Computed values

DFT-PBEsol predicts that Ti2MoGa2 (P4/mbm) has a mean density of states in a window of roughly ±0.2 eV centred on EF of 0.657 states/eV per atom.

HSE12s gives LaScNi2Ga2 (#164) a mean density of states in a window of roughly ±0.2 eV centred on EF of 0.774 states/eV per atom.

r2SCAN+rVV10 predicts that the (11-20) surface of YNi2CuGa4 (R-3m) (10.1 Å film) has a mean density of states in a window of roughly ±0.2 eV centred on EF of 0.427 states/eV per atom.

DFT-r2SCAN predicts that the (100) surface of Zr3Fe (#63) (6.5 Å film) (remark: doubtful: the cells may be in different spin or electronic states, so their differences needn't come from the stated change) has a mean density of states in a window of roughly ±0.2 eV centred on EF of 0.999 states/eV per atom.

DFT-r2SCAN predicts that the (110) surface of Pd3In2Sb (#63) (12.2 Å film) has a mean density of states in a window of roughly ±0.2 eV centred on EF of 0.441 states/eV per atom.

optPBE-vdW predicts that the (10-10) surface of RuCoNi2 (#166) (5.1 Å film) has a mean density of states in a window of roughly ±0.2 eV centred on EF of 1.654 states/eV per atom, a spin polarisation in the vicinity of the Fermi level of -32.90 % and a largest atomic spin magnetic moment of 1.817 Bohr magnetons.

MS0 predicts that the (110) surface of CsCl-type LaAg (Pm-3m) (10.6 Å film) has a mean density of states in a window of roughly ±0.2 eV centred on EF of 0.906 states/eV per atom.

DFT-r2SCAN gives Sr2IrNiO6 (I4/m) (remark: doubtful: the run may have ended in a false, metastable or unconverged electronic or spin state) a mean density of states in a window of roughly ±0.2 eV centred on EF of 0.727 states/eV per atom and a spin polarisation in the vicinity of the Fermi level of -8.10 %.

HSE12s gives the (001) surface of VAu8 (#139) (4.0 Å film) (remark: not the ground state) a mean density of states in a window of roughly ±0.2 eV centred on EF of 0.284 states/eV per atom and a largest atomic spin magnetic moment of 2.753 Bohr magnetons.

DFT-PBEsol gives the (10-10) surface of UPtIn (#189) (18.9 Å film) a mean density of states in a window of roughly ±0.2 eV centred on EF of 2.263 states/eV per atom, a spin polarisation in the vicinity of the Fermi level of 73.30 % and a largest atomic spin magnetic moment of 2.220 Bohr magnetons.

DFT-r2SCAN gives the (10-10) surface of Ru2RhAl3 (#164) (14.6 Å film) a mean density of states in a window of roughly ±0.2 eV centred on EF of 0.572 states/eV per atom.

DFT-r2SCAN predicts that ZrPdIn2 (#63) has a mean density of states in a window of roughly ±0.2 eV centred on EF of 0.546 states/eV per atom.